First-principles data

AlMeCl2 adsorbed on bare Cu(111), adsorbed without dissociation, 1.14/nm² by vdW-DF2 => shortest bond from adsorbate Al to surface Cu 2.66 Å